Calculated properties

ordered In0.8Al0.2P0.4As0.6(11-20) surface (#160), thickness t = 6.4 Å by r2SCAN (remark: doubtful: it includes the strain energy of another functional's geometry) => surface energy γ 0.67 J/m^2
TiSi(010) surface (#65), thickness t = 4.1 Å by revPBE => surface energy γ 1.01 J/m^2
HfZrCN (#31) by MACE-MPA-0 (machine-learned potential) (remark: without LO-TO splitting) => highest optical phonon frequency at Γ 647 cm⁻¹
Li3AlGa2S3Se3 (Cm) by HSE06@PBE => theoretical energy gap 1.55 eV
ordered Zn0.125Cd0.875Te (#156) by PBE0@PBE => theoretical energy gap 2.26 eV
ordered Mg0.5Zn0.5GeO3 (#146), Zn-site Au, 1-in-4 replacement by PBEsol => energy of substitution 5.06 eV
NiAl2(001) surface (#71), thickness t = 4.0 Å by r2SCAN => electronic density of states near the Fermi level (within about 0.2 eV) 0.703 states/eV per atom
B2 RuAl(110) surface (#221), thickness t = 12.6 Å by LDA => electronic density of states near the Fermi level (within about 0.2 eV) 0.922 states/eV per atom